Sm3CuSiS7(10-10) surface (P6_3) by r²SCAN+rVV10 (remark: 4f levels left out) -> ionisation energy 5.8 eV